First-principles data

Formula, Space group, System, Theory, Remark, Result
L12 Pt3Sn, -, after r2SCAN structural relaxation, HSE06, the lattice has imaginary phonons at 295 K in one or more functionals, product ρλ of resistivity and mean free path (constant mean free path) 35.1 ×10⁻¹⁶ Ω m²
C1 Ga1 Sc3, "Pm-3m, no. 221", after r2SCAN structural relaxation, GGA-PBEsol, "its Fermi surface is small, so slight doping could change this greatly", product ρλ of resistivity and mean free path (constant mean free path) 267 ×10⁻¹⁶ Ω m²
cubic Laves phase SrPd2, -, after r2SCAN structural relaxation, HSE06, -, product ρλ of resistivity and mean free path (constant mean free path) 30.0 ×10⁻¹⁶ Ω m²
Ag2 Ge2 Sr1, "I4/mmm, no. 139", after r2SCAN structural relaxation, HSE06, -, "product ρλ of resistivity and mean free path (constant mean free path, along a) 18.7 ×10⁻¹⁶ Ω m²; product ρλ of resistivity and mean free path (constant mean free path, along c) 12.6 ×10⁻¹⁶ Ω m²; product ρλ of resistivity and mean free path (constant mean free path, from the conductivity's mean over directions) 16.1 ×10⁻¹⁶ Ω m²"
B2 ScCu, Pm-3m, r2SCAN structure, LAK, -, product ρλ of resistivity and mean free path (constant mean free path) 8.87 ×10⁻¹⁶ Ω m²
C2 La1 Ni1, "Amm2, no. 38", "r2SCAN-relaxed structure, a < b < c", GGA-PBEsol, -, "product ρλ of resistivity and mean free path (constant mean free path, along a) 12.3 ×10⁻¹⁶ Ω m²; product ρλ of resistivity and mean free path (constant mean free path, along b) 17.3 ×10⁻¹⁶ Ω m²; product ρλ of resistivity and mean free path (constant mean free path, along c) 21.1 ×10⁻¹⁶ Ω m²; product ρλ of resistivity and mean free path (constant mean free path, from the conductivity's mean over directions) 16.1 ×10⁻¹⁶ Ω m²"
Sc2MgGa2, P4/mbm, r2SCAN structure, HSE06, -, "product ρλ of resistivity and mean free path (constant mean free path, along a) 22.9 ×10⁻¹⁶ Ω m²; product ρλ of resistivity and mean free path (constant mean free path, along c) 11.2 ×10⁻¹⁶ Ω m²; product ρλ of resistivity and mean free path (constant mean free path, from the conductivity's mean over directions) 17.0 ×10⁻¹⁶ Ω m²"
Li1 Pd1, "P-6m2, no. 187", after r2SCAN structural relaxation, GGA-PBEsol, -, "product ρλ of resistivity and mean free path (constant mean free path, along a) 8.22 ×10⁻¹⁶ Ω m²; product ρλ of resistivity and mean free path (constant mean free path, along c) 34.2 ×10⁻¹⁶ Ω m²; product ρλ of resistivity and mean free path (constant mean free path, from the conductivity's mean over directions) 11.0 ×10⁻¹⁶ Ω m²"
B2 TiRh, -, after r2SCAN structural relaxation, LAK, the lattice has imaginary phonons at 295 K in one or more functionals, product ρλ of resistivity and mean free path (constant mean free path) 5.42 ×10⁻¹⁶ Ω m²
As2 Hf3, "Pnma, no. 62", "structure optimized with r2SCAN, axes chosen so that a > c > b", r²SCAN + SOC, -, "product ρλ of resistivity and mean free path (constant mean free path, along a) 39.7 ×10⁻¹⁶ Ω m²; product ρλ of resistivity and mean free path (constant mean free path, along b) 36.4 ×10⁻¹⁶ Ω m²; product ρλ of resistivity and mean free path (constant mean free path, along c) 32.4 ×10⁻¹⁶ Ω m²; product ρλ of resistivity and mean free path (constant mean free path, from the conductivity's mean over directions) 35.9 ×10⁻¹⁶ Ω m²"
L10 NbIr, -, after r2SCAN structural relaxation, r²SCAN, the lattice has imaginary phonons at 295 K in one or more functionals, "product ρλ of resistivity and mean free path (constant mean free path, along a) 5.72 ×10⁻¹⁶ Ω m²; product ρλ of resistivity and mean free path (constant mean free path, along c) 6.25 ×10⁻¹⁶ Ω m²; product ρλ of resistivity and mean free path (constant mean free path, from the conductivity's mean over directions) 5.89 ×10⁻¹⁶ Ω m²"
Hf5 In4 Rh2, "Pbam, no. 55", "r2SCAN cell and atomic positions, with b > a > c", r²SCAN, -, "product ρλ of resistivity and mean free path (constant mean free path, along a) 75.4 ×10⁻¹⁶ Ω m²; product ρλ of resistivity and mean free path (constant mean free path, along b) 190 ×10⁻¹⁶ Ω m²; product ρλ of resistivity and mean free path (constant mean free path, along c) 15.1 ×10⁻¹⁶ Ω m²; product ρλ of resistivity and mean free path (constant mean free path, from the conductivity's mean over directions) 35.3 ×10⁻¹⁶ Ω m²"